Simulation summary

| Crystal | Symmetry | Method | Bulk modulus [GPa] | experiment |
|---|---|---|---|---|
| AgCd | No. 221 | DFT-PBEsol | 95 | - |
| Al5B2As7 | No. 160 | PET-OMAD-S (machine-learned potential) | 77 | - |
| zincite (zinc monoxide) | - | DFT (LDA) | 158 | bulk modulus 143 GPa (hexagonal, polycrystal, 293 K) |
| MoTaS4 | No. 187 | rVV10 | 56 | - |